Computed values

- 4H-SiC, copper at an interstitial site, 4H polytype, charge +1, no free-carrier scattering, 1e20 defects/cm³, averaged over directions: HSE06 (partly with r²SCAN force constants) + T-matrix and Boltzmann transport (remark: the same calculation in r2SCAN missed its lab check on dopants that give free carriers; the defect's scattering is probably a little low; from a small supercell, whose images affect the defect strongly) lattice thermal conductivity at 300 K (with only the defect's force-constant change, as if it had no mass) 320 W/(m K)